1. rhombohedral AgNiCo$_3$O$_8$ (R-3m): r²SCAN heat of formation -1.0 eV per atom
2. monoclinic Cu$_2$ZnSnTe$_2$Se$_2$ (C2): HSEsol heat of formation -0.4 eV per atom
3. orthorhombic ordered ScSe$_{0.75}$S$_{0.25}$ (Cmmm): r²SCAN heat of formation -1.9 eV per atom
4. rhombohedral ordered ScSe$_{0.5}$S$_{0.5}$ (R3m): r²SCAN heat of formation -2.0 eV per atom
5. cubic Mn$_3$SnC (Pm-3m): r²SCAN heat of formation -0.1 eV per atom
6. triclinic FeVMoO$_7$ (P-1): r²SCAN+U heat of formation -2.0 eV per atom
7. Ba3Sn2 (P4/mbm): r²SCAN heat of formation -0.7 eV per atom
8. triclinic FeZrF$_6$ (P-1): r²SCAN+U heat of formation -3.5 eV per atom
9. monoclinic Ti$_3$FeAs$_2$ (P2$_1$/m): r²SCAN heat of formation -0.8 eV per atom
10. stibnite (diantimony trisulfide): rev-vdW-DF2 heat of formation -0.3 eV per atom [expt.: formation enthalpy = -36 kcal/mol (298 K)]
11. Li2HfTeO6 (R3): r²SCAN heat of formation -2.3 eV per atom
12. tetragonal Cu$_2$InBS$_4$ (I-4): r²SCAN heat of formation -0.5 eV per atom